First-principles data

Crystal; Space group; Case; Method; Result
kesterite Cu2ZnSnSe4; I-4; +2.25% biaxial strain in the (110) plane, other dimensions held; PET-OMat-S+D3(BJ) (machine-learned potential); "energy relative to the unstrained cell 10.12 meV/atom; mean in-plane stress, positive in tension 2.992 GPa"
Sr₄N₂FCl; R-3m, #166; -; GGA-PBEsol; formation energy -1.73 eV/atom